Calculated properties

According to PBE+D4, Cd4Ca4AsP3Cl4 [P-6m2] has an energy relative to the composition-weighted average of CdCaAsCl and CdCaPCl in their P-6m2 forms of -0.067 meV per atom.

At the GGA-PBE level, Zr6PtGa2 [No. 189] shows a near-Fermi-level density of states (DOS, window half-width ≈ 0.4 eV) of 1.024 states/eV per atom.

According to GGA-PBEsol, a Se-for-As substitution in Al2SbAs [No. 115] (1 in 8) has an a-axis length of 4.210 Å, a unit-cell edge length c of 5.859 Å, a doped-site bond distance d_avg, averaged over the 4 nearest neighbours of 2.588 Å and a relative variation of the volume per atom of 0.164 %.

According to PET-OMAD-S (machine-learned potential), a bcc molybdenum(110) slab (13.4 Å film) has an E_surf of 2.99 J/m². As measured, Mo (Im-3m) has a mean surface energy of 1.96 J/m² (solid at melting point).

According to GGA-PBEsol, Sn4SiGe3 [No. 156] has an a-axis length of 4.274 Å and a unit-cell edge length c of 14.22 Å.

According to LDA, a sheet of InGa3Se4 [Cm] (1 layer) has a computed band-gap energy of 1.66 eV.

According to HSE06@PBE, a sheet of In3Se2S [Cm] (2 layers) has a computed lowest direct bandgap of 1.874 eV.

At the r²SCAN level, monoclinic Cu2GeS3 [Cc] shows a mean atomic volume of 18.3 A^3/atom.

According to PET-OMAD-S (machine-learned potential), a ScVSiGe(010) slab [No. 26] (15.2 Å film) has an E_surf of 1.90 J/m².

According to mBJ, Al2GaBAs4 [No. 111] has a directionally averaged hole effective mass (harmonic mean) of 0.262 m0.

At the LDA level, a neutral Ta vacancy in Ta4N5 [I4/m] (36-atom cell, Ta-rich) (remark: doubtful: it includes the strain energy of another functional's geometry) shows a formation enthalpy of 3.32 eV.

At the GGA-PBEsol level, InGaAl2S6 [No. 6] shows a mean atomic volume of 22.8 A^3/atom.